PET-MAD-S 1.6 (machine-learned potential) predicts that the (110) surface of Mg3La4Ge (P4/mmm) (5.6 Å film) has a surface energy σ of 0.86 J m-2.
OFR2 gives the (110) surface of RhPd5 (P4/mmm) (7.7 Å film) an E$_{vac}$ − E$_F$ of 5.08 eV.
r2SCAN-L gives a neutral Au vacancy in tetragonal Pd$_2$AuIn (P4/mmm, tetragonal) (32-atom supercell) a density of states within about 0.4 eV of the Fermi energy of 0.255 states/eV per atom.
rMS-RPBEl gives a neutral Ca vacancy (next to 1 Al, 6 Ca and 7 Mg) in monoclinic Ca$_6$Mg$_5$Al (C2/m, monoclinic) (24-atom supercell) a density of states within about 0.4 eV of the Fermi energy of 0.718 states/eV per atom.
LDA predicts that tetragonal Ta$_3$B$_2$ (P4/mbm, tetragonal) has a density of states within about 0.4 eV of the Fermi energy of 0.292 states/eV per atom.
PBEsol predicts that the (1 1 0) surface of orthorhombic TlCuZrSe$_3$ (Cmcm, orthorhombic) (film thickness 3.7 Å) has an IP of 4.55 eV.
BEEF-vdW predicts that cubic Ni$_6$Zn$_2$N (Fm$\bar{3}$m, cubic) has a density of states within about 0.2 eV of the Fermi energy of 0.659 states/eV per atom.
r2SCAN gives an Y-on-Ba substitution in double perovskite Ba$_2$LuTaO$_6$ (substitution level 1/8) a substitution energy E$_{sub}$ of 1.84 eV.